DFT results

Calculations on Ru4YP12 (Im-3) with r2SCAN meta-GGA yield a ⟨V_Bader⟩(Y) of 14.8 Å^3, a ⟨V_Bader⟩(Ru) of 15.1 Å^3 and a ⟨V_Bader⟩(P) of 15.5 Å^3. With r2SCAN meta-GGA, we obtain for Ru2Cd2O7 (Fd-3m) a ⟨V_Bader⟩(Cd) of 14.4 Å^3, a ⟨V_Bader⟩(Ru) of 9.7 Å^3 and a ⟨V_Bader⟩(O) of 11.7 Å^3. With r2SCAN meta-GGA, we obtain for Al2Zn3Ag2 (C2/m) a ⟨V_Bader⟩(Ag) of 20.2 Å^3, a ⟨V_Bader⟩(Zn) of 14.8 Å^3 and a ⟨V_Bader⟩(Al) of 12.4 Å^3. With r2SCAN meta-GGA, we obtain for PtZn4 (I4/m) a ⟨V_Bader⟩(Pt) of 20.3 Å^3 and a ⟨V_Bader⟩(Zn) of 12.4 Å^3. With r2SCAN meta-GGA, we obtain for IrCo (Pmmn) a ⟨V_Bader⟩(Co) of 10.3 Å^3 and a ⟨V_Bader⟩(Ir) of 15.3 Å^3. With r2SCAN meta-GGA, we obtain for Sn4Pt3RhCa2 (P-4m2) a ⟨V_Bader⟩(Ca) of 14.7 Å^3, a ⟨V_Bader⟩(Rh) of 22.2 Å^3, a ⟨V_Bader⟩(Pt) of 27.6 Å^3 and a ⟨V_Bader⟩(Sn) of 21.0 Å^3. Calculations on GaAu2Ca (R-3m) with r2SCAN meta-GGA yield a ⟨V_Bader⟩(Ca) of 14.0 Å^3, a ⟨V_Bader⟩(Au) of 27.5 Å^3 and a ⟨V_Bader⟩(Ga) of 16.8 Å^3. With r2SCAN meta-GGA, we obtain for ZrCu2BaS4 (I222) a ⟨V_Bader⟩(Ba) of 27.5 Å^3, a ⟨V_Bader⟩(Cu) of 16.1 Å^3, a ⟨V_Bader⟩(Zr) of 14.4 Å^3 and a ⟨V_Bader⟩(S) of 29.4 Å^3. With r2SCAN meta-GGA, we obtain for Gd2Au5Al10Si2 (I4/mmm) a ⟨V_Bader⟩(Gd) of 18.5 Å^3, a ⟨V_Bader⟩(Au) of 36.1 Å^3, a ⟨V_Bader⟩(Al) of 8.0 Å^3 and a ⟨V_Bader⟩(Si) of 26.9 Å^3. With r2SCAN meta-GGA, we obtain for Zr4Mg5Sc4 (I4/m) a ⟨V_Bader⟩(Sc) of 19.5 Å^3, a ⟨V_Bader⟩(Mg) of 20.3 Å^3 and a ⟨V_Bader⟩(Zr) of 31.5 Å^3. Calculations on BaYB2O6 (R-3) with r2SCAN meta-GGA yield a ⟨V_Bader⟩(Ba) of 25.3 Å^3, a ⟨V_Bader⟩(Y) of 12.5 Å^3, a ⟨V_Bader⟩(B) of 1.6 Å^3 and a ⟨V_Bader⟩(O) of 17.1 Å^3. With r2SCAN meta-GGA, we obtain for CuAgP2S6 (C2/c) a ⟨V_Bader⟩(Ag) of 20.1 Å^3, a ⟨V_Bader⟩(Cu) of 14.7 Å^3, a ⟨V_Bader⟩(P) of 11.3 Å^3 and a ⟨V_Bader⟩(S) of 25.7 Å^3. Calculations on Rh5BaSi3 (Cmcm) with r2SCAN meta-GGA yield a ⟨V_Bader⟩(Ba) of 24.2 Å^3, a ⟨V_Bader⟩(Rh) of 18.0 Å^3 and a ⟨V_Bader⟩(Si) of 12.7 Å^3. With r²SCAN+rVV10, we obtain for TiBiS2 (P3m1) a ⟨V_Bader⟩(Bi) of 28.7 Å^3, a ⟨V_Bader⟩(Ti) of 9.1 Å^3 and a ⟨V_Bader⟩(S) of 23.2 Å^3. With r2SCAN meta-GGA, we obtain for InTlHf4C2 (P-6m2) a ⟨V_Bader⟩(Hf) of 14.2 Å^3, a ⟨V_Bader⟩(Tl) of 28.4 Å^3, a ⟨V_Bader⟩(In) of 27.7 Å^3 and a ⟨V_Bader⟩(C) of 14.3 Å^3. With r²SCAN+U, we obtain for FeAc2LiO6 (Fm-3m) a ⟨V_Bader⟩(Li) of 2.7 Å^3, a ⟨V_Bader⟩(Fe) of 6.0 Å^3, a ⟨V_Bader⟩(Ac) of 19.4 Å^3 and a ⟨V_Bader⟩(O) of 11.8 Å^3. Calculations on IrCoMg2P2 (Ibam) with r2SCAN meta-GGA yield a ⟨V_Bader⟩(Mg) of 5.9 Å^3, a ⟨V_Bader⟩(Co) of 11.8 Å^3, a ⟨V_Bader⟩(Ir) of 19.8 Å^3 and a ⟨V_Bader⟩(P) of 23.1 Å^3. Calculations on C20H10Cl6O2 (P-1) with r²SCAN+rVV10 yield a ⟨V_Bader⟩(C) of 9.5 Å^3, a ⟨V_Bader⟩(H) of 6.1 Å^3, a ⟨V_Bader⟩(O) of 17.9 Å^3 and a ⟨V_Bader⟩(Cl) of 28.8 Å^3. With r2SCAN meta-GGA, we obtain for In5Rh6Zr (Cmmm) a ⟨V_Bader⟩(Zr) of 12.6 Å^3, a ⟨V_Bader⟩(Rh) of 18.4 Å^3 and a ⟨V_Bader⟩(In) of 15.2 Å^3. With r2SCAN meta-GGA, we obtain for Mn2FeSn (Imm2) a ⟨V_Bader⟩(Mn) of 13.3 Å^3, a ⟨V_Bader⟩(Fe) of 14.3 Å^3 and a ⟨V_Bader⟩(Sn) of 20.6 Å^3. With r2SCAN meta-GGA, we obtain for ordered CuSe0.5S1.5 (Pm) a ⟨V_Bader⟩(Cu) of 11.3 Å^3, a ⟨V_Bader⟩(Se) of 21.5 Å^3 and a ⟨V_Bader⟩(S) of 19.7 Å^3. Calculations on BaPbTeO6 (P312) with r2SCAN meta-GGA yield a ⟨V_Bader⟩(Ba) of 26.5 Å^3, a ⟨V_Bader⟩(Pb) of 14.3 Å^3, a ⟨V_Bader⟩(Te) of 8.7 Å^3 and a ⟨V_Bader⟩(O) of 16.6 Å^3. Calculations on GaPdZr4 (P4/mcc) with r2SCAN meta-GGA yield a ⟨V_Bader⟩(Zr) of 19.3 Å^3, a ⟨V_Bader⟩(Pd) of 22.5 Å^3 and a ⟨V_Bader⟩(Ga) of 22.0 Å^3. With r2SCAN meta-GGA, we obtain for VWIrPt (Pmmm) a ⟨V_Bader⟩(V) of 9.1 Å^3, a ⟨V_Bader⟩(W) of 13.9 Å^3, a ⟨V_Bader⟩(Ir) of 17.3 Å^3 and a ⟨V_Bader⟩(Pt) of 17.4 Å^3. Calculations on Al4La17Si9N33 (F-43m) with r2SCAN meta-GGA yield a ⟨V_Bader⟩(La) of 19.4 Å^3, a ⟨V_Bader⟩(Al) of 3.8 Å^3, a ⟨V_Bader⟩(Si) of 3.3 Å^3 and a ⟨V_Bader⟩(N) of 16.3 Å^3. With r²SCAN+rVV10, we obtain for TmH2Cl (R-3m) a ⟨V_Bader⟩(Tm) of 13.1 Å^3, a ⟨V_Bader⟩(H) of 7.0 Å^3 and a ⟨V_Bader⟩(Cl) of 27.2 Å^3. With r2SCAN meta-GGA, we obtain for NiSr2H6 (Cmce) a ⟨V_Bader⟩(Sr) of 17.8 Å^3, a ⟨V_Bader⟩(Ni) of 13.6 Å^3 and a ⟨V_Bader⟩(H) of 8.6 Å^3. Calculations on Pt7Ni5 (P-1) with r2SCAN meta-GGA yield a ⟨V_Bader⟩(Ni) of 10.2 Å^3 and a ⟨V_Bader⟩(Pt) of 16.1 Å^3. Calculations on Ag2Mg3Sr3 (Pnma) with r2SCAN meta-GGA yield a ⟨V_Bader⟩(Sr) of 24.2 Å^3, a ⟨V_Bader⟩(Mg) of 24.4 Å^3 and a ⟨V_Bader⟩(Ag) of 50.2 Å^3. Calculations on CrNa2Cl4 (P21/c) with r²SCAN+U yield a ⟨V_Bader⟩(Na) of 9.6 Å^3, a ⟨V_Bader⟩(Cr) of 12.1 Å^3 and a ⟨V_Bader⟩(Cl) of 31.1 Å^3. With r²SCAN+U, we obtain for WFeMg2O6 (P1) a ⟨V_Bader⟩(Mg) of 4.7 Å^3, a ⟨V_Bader⟩(Fe) of 9.7 Å^3, a ⟨V_Bader⟩(W) of 8.6 Å^3 and a ⟨V_Bader⟩(O) of 13.2 Å^3. With r2SCAN meta-GGA, we obtain for U2PaNiS5 (Cmc21) a ⟨V_Bader⟩(Ni) of 12.2 Å^3, a ⟨V_Bader⟩(Pa) of 19.8 Å^3, a ⟨V_Bader⟩(U) of 20.4 Å^3 and a ⟨V_Bader⟩(S) of 22.5 Å^3.